Co1 Fe2 Ni4 [R3m] by PET-OMat-S (machine-learned potential) (remark: without LO-TO splitting) -> top optical phonon 292 cm⁻¹
Cu2 Ge1 Se3 [Cmc21] by HSE06 -> onset of strong absorption (10 per μm) 1.516 eV, reflectance at 589 nm 31.13 %, refractive index at 589 nm 3.144, extinction coefficient at 589 nm 1.042, refractive index at 193 nm 2.225, extinction coefficient at 193 nm 1.379
Co4 Cu1 Ti3 [R-3m] by mBEEF -> density of states within about 0.4 eV of the Fermi level 0.745 states/eV per atom
MgTe [F-43m], Hf substituting for Mg, 1 in 16 by LDA (remark: doubtful: the moment doesn't fit the electron count, so bands are partly filled on this k-mesh) -> net spin moment of the cell 1.742 μB, largest spin moment on one atom 0.915 μB
K2PdTe2 [Immm] by PBEsol -> mean electron mass 0.37 electron masses
Cd1 Ge1 K2 Se4, (100) film, around 8 Å in thickness, indices relative to the ordered structure's axes, outermost Se exchanged for S by HISS+SOC -> electron affinity 3.5 eV
Ruddlesden–Popper Sr3Ti2O7, Bi_Ti defect, 1 of 8 replaced by r²SCAN+D3(BJ)-ATM (remark: doubtful: the moment doesn't fit the electron count, so bands are partly filled on this k-mesh) -> net spin moment of the cell 0.778 μB, largest spin moment on one atom 0.145 μB
As1 Ni1 Ti2 [P21/m] by HSE06 (remark: doubtful: it includes the strain energy of another functional's geometry) -> energy of formation -0.8 eV per atom
Ca1 Si2 Sr1 Zn2 [P-3m1], (11-20) face, film thickness 8.4 Å by BEEF-vdW -> ionization potential 3.8 eV
RuCu3Al8 [Pm-3m], Fe substituting for Al, 1 in 32 by r²SCAN+rVV10 -> density of states within about 0.4 eV of the Fermi level 0.381 states/eV per atom, spin polarisation near the Fermi level -5.36 %, net spin moment of the cell 3.025 μB, largest spin moment on one atom 3.133 μB
Nb2 S1 Se2 Sn2 Te5 [Cm] by LDA (remark: doubtful: it includes the strain energy of another functional's geometry) -> energy of mixing from NbSnS3Se and NbSnTe3Se in the Pm structure 10.35 meV/atom
Au2 Rh1 Sc1 [P4/mmm], neutral Vac_Sc defect, 32-atom host supercell, chemical potentials taken from the elemental phases by PET-OMat-S (machine-learned potential) -> defect formation energy 3.6 eV